{"formula": "methylated a-SiO2 (SiOCH model) with 2.8 Si-CH3 and 1.4 OH per nm²", "case": "reaction [C2H3O2]* + RuCp2 → C5H5* + [C2H3O2]Ru(C5H5) (RuCp2 = bis(cyclopentadienyl)ruthenium) at a full inhibitor layer of acetic acid (bound by AcOH + OH* → C2H3O2* + H2O; 0.7 per nm²), in-plane cell area 1.45 nm²", "xc": "r²SCAN+rVV10", "remark": "not checked against measurements; a higher saddle may lie on the way; from a constrained structure, not a true saddle; one patch of a glass that a learned potential made; the slab may have a lower form", "TS energy relative to separated reactants [eV]": 3.04, "activation energy from the adsorbed state [eV]": 3.61}
{"formula": "transfer of CO from adsorbed Rh(CO) to the Rh(111) surface, leaving a Rh adatom", "xc": "harmonic transition-state theory on optB88-vdW//rev-vdW-DF2", "remark": "the same calculation in rev-vdW-DF2 missed its lab check on barriers", "log10 of the forward rate constant in s⁻¹ at 200 °C": 9.3, "log10 of the forward rate constant in s⁻¹ at 300 °C": 9.9, "log10 of the forward rate constant in s⁻¹ at 400 °C": 10.4, "lg(k_rev/s⁻¹) at 300 °C, site-normalised, unit coverages": 11.5}
{"formula": "gas-phase reaction LaCp2(SiH3) → LaCp2 + SiH3", "xc": "a collision-limit estimate on r²SCAN-D4//PBE0-D3(BJ)", "remark": "not checked against measurements", "maximum possible log10 k∞ at 200 °C, k∞ in s⁻¹": -8.7, "maximum possible log10 k∞ at 300 °C, k∞ in s⁻¹": -4.2, "maximum possible log10 k∞ at 400 °C, k∞ in s⁻¹": -1.1}
{"formula": "isolated neutral Zn–Zr atom pair", "case": "state: lowest found, energy reference: free atoms", "xc": "scalar-relativistic PBE0", "remark": "not checked against measurements", "V(r = 0.3 Å) [eV]": 7739.3, "V(r = 0.35 Å) [eV]": 5198.6, "V(r = 0.4 Å) [eV]": 3620.8, "V(r = 0.45 Å) [eV]": 2575.9, "V(r = 0.5 Å) [eV]": 1888.4, "V(r = 0.6 Å) [eV]": 1045.4}
{"formula": "clean W(110) surface", "case": "tetrakis(dimethylamido)zirconium adsorbed on a full inhibitor layer of butanethiol (bound by BuSH → C4H9* + S* + ½ H2; 2.7 per nm²), less one molecule per cell,, in-plane cell area 1.48 nm²", "xc": "transition-state theory on r²SCAN+rVV10", "remark": "not checked against measurements; its electronic state is in doubt; with estimated vibrations", "activation energy for molecular desorption from the Arrhenius equation at 250 °C [eV]": 1.00, "log10 of the prefactor of molecular desorption in s⁻¹ at 250 °C": 19.0, "log10 of the first-order rate constant for molecular desorption in s⁻¹ at 150 °C": 7.1, "log10 of the first-order rate constant for molecular desorption in s⁻¹ at 250 °C": 9.4, "log10 of the first-order rate constant for molecular desorption in s⁻¹ at 350 °C": 10.9}
{"formula": "oxidative addition reaction Ru(CO)3 + N2H4 → Ru(NH2)2(CO)3 in the gas phase", "xc": "r²SCAN-D4//ωB97X-D3(BJ)", "remark": "the same calculation in ωB97M-V missed its lab check on transition metals' reaction enthalpies", "enthalpy change from reactants to products at 298 K [kJ mol⁻¹]": -265.5}
{"formula": "amorphous InGaZnO4 with a low mass density of 4.75 g cm⁻³", "case": "Zn atom (bonded to 4 O at 1.90 to 2.16 Å) (the lower in coupling of 2 such), defect-free, melt-quenched sample 1", "xc": "HSE06 on r²SCAN geometries", "remark": "such values missed their lab check; a learned potential made the glass", "C_Q(⁶⁷Zn) [MHz]": 26.8}
{"formula": "amorphous Al2O3 surface with an OH density of 7.2 nm⁻²", "case": "reaction O-[C4H12NSi]* + MoF6 → O-MoF5* + [C4H12NSi]F at a full inhibitor layer of bis(dimethylamino)dimethylsilane (bound by SiMe2(NMe2)2 + H* → SiC4H12N* + C2H7N; 1.8 per nm²), in-plane cell area 1.11 nm²", "xc": "rev-vdW-DF2//r²SCAN+rVV10", "remark": "not checked against measurements; an unconfirmed saddle; one patch of a glass that a learned potential made; the slab has a lower form", "TS energy relative to separated reactants [eV]": 0.24}
{"formula": "gas-phase ligand exchange Ir(EtCp)(chd) + AlCl3 → Ir(chd)Cl + Al(EtCp)Cl2", "case": "chd: 1,3-cyclohexadiene", "xc": "PW6B95-D3(BJ)//ωB97X-D3(BJ)", "remark": "not checked against measurements", "enthalpy change from reactants to products at 298 K [kJ mol⁻¹]": 140.4}
{"formula": "unsupported (110) nanosheet comprising 8 cationic layers of c-ZrO2 (Fm-3m)", "case": "double-sided H2O adsorption, 3 per side per 36 Å² cell", "xc": "r²SCAN+rVV10", "remark": "not checked against measurements; the film left that phase as it relaxed, and what it became depends on the search; some molecules are loosely bound and turn easily; sensitive to the arrangement of H", "unsigned vacuum potential jump ΔV_vac between opposite faces [eV]": 0.00}
{"formula": "clean 2×1-reconstructed Si(001) surface", "case": "band of the Si-H stretch of SiH bonded to three Si (one mode per cell) at the reacting site after the step H2O(g) → OH* + H* (at the two atoms of one dimer (bare Si and bare Si)), 2.4 nm² per periodic cell", "xc": "r²SCAN+rVV10", "remark": "the product may have lower forms", "mean bond distance of the stretching bonds [Å]": 1.492, "Cartesian harmonic force constant k coupling the two atoms along their bond [eV/Å²]": 16.2}
{"formula": "gas-phase dissociation B(OiPr) → B + OiPr", "xc": "CCSD(T)//ωB97X-D3(BJ)", "remark": "not checked against measurements", "dissociation energy at 0 K [eV]": 6.29}
{"formula": "SiCl4/Ge(111)-(2×2) adatom/rest-atom reconstruction (bare)", "case": "non-dissociative adsorption, θ = 0.60 nm⁻²", "xc": "r²SCAN+rVV10", "remark": "at best metastable, as a reacted form is lower in r2SCAN+rVV10", "closest-contact distance between adsorbate Cl and surface Ge atoms not bonded to each other [Å]": 3.79, "largest Δd(Si-Cl) on adsorption [Å]": 0.003}
{"formula": "amorphous HfO2 with 6.7 OH per nm²", "case": "reaction HfCl4 → HfCl3* + Cl* at a full inhibitor layer of acetic acid (bound by AcOH + OH* → C2H3O2* + H2O; 6.7 per nm²), 1.19 nm² cell, gas at 10 Pa", "xc": "transition-state theory on rev-vdW-DF2//r²SCAN+rVV10", "remark": "not checked against measurements; from a constrained structure, not a true saddle; one patch of a glass that a learned potential made; other bonds change too; the final products' energy is unknown; with estimated vibrations", "log10 of net reaction events per site per second at 150 °C, disregarding competing reactions": -40.9, "log10 of net reaction events per site per second at 250 °C, disregarding competing reactions": -32.9, "log10 of net reaction events per site per second at 350 °C, disregarding competing reactions": -27.8}
{"formula": "Sn substituting for In near the a-HfO2/a-In3GaZn2O8 interface", "case": "at a depth of 6.6 Å in amorphous In3GaZn2O8 from interface 1", "xc": "TASK", "remark": "one site in one model; shallow levels aren't counted", "stable charge state across the a-In3GaZn2O8 band gap [e]": 1}
{"formula": "hexafluoroacetylacetone (enol) adsorbed on hydroxylated anatase TiO2(001), with 4.7 terminal OH per nm²", "case": "non-dissociative adsorption, θ = 0.78 nm⁻²", "xc": "RPBE-D3//r²SCAN+rVV10", "remark": "not checked against measurements; the real surface's reconstruction is left out", "adsorption energy E_ads (negative = exothermic) [eV]": -0.69}
{"formula": "the reaction Ti(N(CH3)2)2(NH)Cl2* → Ti(N(CH3)2)2(NH)Cl* + Cl* on N/Ti-terminated TiN(100)", "xc": "rev-vdW-DF2", "remark": "this method missed its lab check", "barrier height from the adsorbed reactant to the transition state [eV]": 0.57}
{"formula": "zinc-blende GaP", "sg": "F-43m", "case": "vacancy of Ga next to a vacancy of P, charge +1, spin 1/2, about Cs symmetry, nucleus: P with 3 Ga at 2.35 Å, with the most spin", "xc": "HSE06 hybrid DFT", "remark": "the isotropic part lacks core polarization", "smallest-magnitude principal value of the ³¹P hyperfine tensor [MHz]": 259, "middle principal phosphorus-31 HFC value by magnitude [MHz]": 262, "largest-magnitude principal value of the ³¹P hyperfine tensor [MHz]": 866}
{"formula": "CH3CH(CH3)OH adsorbed on the Co(0001) surface", "xc": "optB88-vdW//rev-vdW-DF2", "remark": "the same calculation in rev-vdW-DF2 missed its lab check", "E_ads (negative if bound) [eV]": -0.78, "ΔE_form with CH4, H2O and H2 gases as the energy reference [eV]": 1.34}
{"formula": "CaF2", "sg": "Fm-3m", "case": "vanadium (V, which isn't a vacancy) on Ca's site, with the pure elements as reservoirs", "xc": "HSE06 hybrid DFT", "remark": "a hybrid suits this metal reservoir poorly; not checked against measurements", "energy of defect formation with the Fermi level at the gap centre [eV]": 2.44, "equilibrium charge state for a mid-gap Fermi level [e]": 1, "ΔE_f(q = +3) with the Fermi energy at the VBM [eV]": -5.63, "ΔE_f(q = +2) with the Fermi energy at the VBM [eV]": -4.46, "ΔE_f(q = +1) with the Fermi energy at the VBM [eV]": -2.28, "ΔE_f(q = 0) with the Fermi energy at the VBM [eV]": 3.25}
{"formula": "Pb2Bi2Te5", "sg": "P-3m1", "case": "r2SCAN structure", "xc": "r²SCAN + Boltzmann transport with a constant mean free path", "remark": "this method missed its lab check; without dispersion, so weakly bound layers or chains may lie too far apart; its Fermi surface is small, so slight doping could change this greatly; it has a gap, or nearly one, in some functional, so may be no metal; the bands' parts of the mean Hall coefficient nearly cancel, so unequal scattering could change even its sign; so anisotropic that a polycrystal's value can lie far from the mean", "Hall carrier concentration n_H at 295 K (from the magnitude of the mean R_H) [×10²² cm⁻³]": 0.0342, "295 K Hall mobility per nm of MFP [cm² V⁻¹ s⁻¹]": 5.47}
{"formula": "In occupying a lattice site of Si with additional H near the interface between a film of SiO2 and its Si(001) substrate", "case": "3.6 Å on the silicon side of interface no. 1", "xc": "HISS", "remark": "one site in one model; not checked against measurements", "passivation energy E_pass vs. molecular H2 (E_F = E_v + E_g/2 of Si, exothermic if negative) [eV]": 0.09}
{"formula": "gaseous NbCl4⁻", "case": "anion of: niobium tetrachloride", "xc": "ωB97M-V//ωB97X-D3(BJ)", "ground state multiplicity M": 3}
{"formula": "gas-phase dissociative electron attachment e⁻ + SiMe2(SH) → SiMe(SH) + CH3⁻", "xc": "B2GP-PLYP-D3(BJ)//ωB97X-D3(BJ)", "remark": "not checked against measurements", "thermochemical threshold E_th(0 K) [eV]": 2.26}
{"formula": "clean Pt(111) surface", "case": "reaction BuSH → SBu* + H* (by S-H scission; BuSH = butanethiol), cell footprint 1.07 nm², gas pressure set to 10 Pa", "xc": "transition-state theory on rev-vdW-DF2//r²SCAN+rVV10", "remark": "this method missed its lab check on sticking probabilities; its electronic state is in doubt", "k_B T² d ln k/dT for the reaction from the adsorbed state at 250 °C [eV]": 0.09, "log10 of the rate constant from the adsorbed state in s⁻¹ at 250 °C": 11.8, "log k_b (base 10, backward reaction, s⁻¹) at 250 °C": 6.2, "lg of the reactive collision probability at the surface at 250 °C": 0.0}
{"formula": "reaction Ru(CH3)Cp(CO)* → RuCp(CO)* + CH3* on Ru(0001)", "xc": "r²SCAN+rVV10//rev-vdW-DF2", "remark": "this method puts whole depositions too far uphill", "ΔE_r (each adsorbed species calculated separately) [eV]": -0.82}
{"formula": "gaseous ZrClI", "case": "name: chloroiodozirconium", "xc": "r²SCAN-D4//ωB97X-D3(BJ)", "remark": "not checked against measurements; a ground state's spin is unsure; probably a little low, as the bonds to iodine come out too short", "VDE of the anion [eV]": 1.44}
{"formula": "gaseous IrCp(C4H6)", "case": "name: (butadiene)(cyclopentadienyl)iridium", "xc": "binary-encounter-Bethe (BEB) theory on Hartree-Fock orbitals with an ωB97M-V threshold", "remark": "not checked against measurements; Hartree-Fock's electronic state may differ from DFT's", "electron-impact total ionization cross section (TICS) at 50 eV [Å²]": 25.2, "electron-impact total ionization cross section (TICS) at 70 eV [Å²]": 26.5, "electron-impact total ionization cross section (TICS) at 100 eV [Å²]": 25.8, "electron-impact total ionization cross section (TICS) at 200 eV [Å²]": 20.4, "electron-impact total ionization cross section (TICS) at 500 eV [Å²]": 12.0, "electron-impact total ionization cross section (TICS) at 1000 eV [Å²]": 7.29}
{"formula": "Al in place of one Si atom 3.3 Å below the Ni/Si-terminated NiSi(010) surface", "case": "axes b < a < c", "xc": "r²SCAN+rVV10 on rescaled rev-vdW-DF2 geometries", "remark": "the same calculation in rev-vdW-DF2 missed its lab check on pure metals; run without spin, though it may be magnetic", "energy to replace one silicon atom with aluminum using the elemental solids as reservoirs [eV]": -0.07, "solute segregation energy (zero at the corresponding site 5.0 Å deep, negative where this site is more stable) [eV]": -0.08}
{"formula": "clean Mo(110) surface", "case": "inhibitor layer of benzotriazole (bound by benzotriazole → C6H5N3*), in-plane cell area 1.54 nm²", "xc": "r²SCAN+rVV10", "remark": "this method missed its lab check on layers' densities and losses; sensitive to the site", "reaction energy per additional molecule on increasing the coverage from 0 to 0.7 nm⁻² [eV]": -6.18, "reaction energy per additional molecule on increasing the coverage from 0.7 to 1.3 nm⁻² [eV]": -6.04, "reaction energy per additional molecule on increasing the coverage from 1.3 to 2 nm⁻² [eV]": -5.88, "reaction energy per additional molecule on increasing the coverage from 2 to 2.6 nm⁻² [eV]": -2.75}
{"formula": "near-interface Si dangling bond with two C and one N back-bonds at nitrided SiO2 on 4H-SiC(11-20)", "case": "0.6 Å into the 4H-SiC from interface 1, total charge 0, reaction: Si• + HF → Si-F + H", "xc": "r²SCAN+rVV10", "remark": "one path at one site in one model; not checked against measurements", "E_IS relative to neutral DB + HF(g) [eV]": -0.24, "transition-state energy relative to the isolated neutral dangling bond and gas-phase HF [eV]": 0.50, "reaction energy referenced to isolated reactants, with the products fully separated [eV]": -0.83}
{"formula": "surface step TaI5* + AlI2* → TaI4* + AlI3* on the aluminum-terminated (110) face of Al3Ta", "xc": "harmonic transition-state theory on optB88-vdW//rev-vdW-DF2", "remark": "the same calculation in rev-vdW-DF2 missed its lab check on barriers", "log10(k_f/s⁻¹) at 200 °C, per site at unit coverages": 13.0, "log10(k_f/s⁻¹) at 300 °C, per site at unit coverages": 13.1, "log10(k_f/s⁻¹) at 400 °C, per site at unit coverages": 13.1, "lg(k_rev/s⁻¹) at 300 °C, site-normalised, unit coverages": -0.8}